Simulation summary

Sm3Au3Bi4 [I-43d]
functional: HSE06+D3
remark: 4f moments left out
magnetic moment: 0.00 μB/atom

BaCaBi [I4/mmm]
functional: r2SCAN+rVV10
bulk modulus: 30 GPa

SmIr₃P (101) surface [I4mm]
functional: DFT-r2SCAN
surface energy: 1.88 J/m2

TaW₅ [Cmmm]
functional: DFT-r2SCAN
volume: 16.2 Å³/atom

Sr₃Bi₂Se₆ [C2/m]
functional: DFT-HSE06
computed band gap: 1.33 eV

Zn3BeSe4 [I-42m]
functional: r2SCAN, without spin-orbit coupling, averaged at 300 K, over all directions
mean hole mass: 0.65 mₑ

Sr₃(BO₃)As [P6₃/mmc]
functional: DFT-r2SCAN
volume: 19.6 Å³/atom

AgCu₃Ga₄Se₈ [P1]
functional: HSE06 with spin-orbit coupling where it matters, at 300 K
density-of-states mass of the holes in HSE06: 0.56 mₑ